DFT results

Within r²SCAN+rVV10, the reaction SiH3(g) + H* → SiH4(g) (abstraction by a radical) at a surface C atom on hydrogen-terminated diamond (001) (2×1) surface (1.01 nm² simulation cell) is found to have a Bader charge of the reacting C atom at the transition state of -0.09 e, a Bader charge of the reacting H atom at the transition state of -0.51 e and a Bader charge of the reacting Si atom at the transition state of 2.58 e. The reaction N-SiH(NMe2)2* + N → N-SiH(NMe2)(NMeCH2)* + NH (hydrogen abstraction by a radical; following N-H* + SiH(NMe2)3 → N-SiH(NMe2)2* + HNMe2; the grafted Si is bonded to one NH of the surface) on β-Si3N4(0001) with 6.0 NH2 and 6.0 NH per nm² (1.50 nm² cell) was studied in r²SCAN+rVV10 (remark: charges from the smooth valence density), where its Bader charge of the reacting C atom at the transition state equals 0.30 e, its Bader charge of the reacting H atom at the transition state equals 0.26 e and its Bader charge of the reacting N atom at the transition state equals -0.34 e.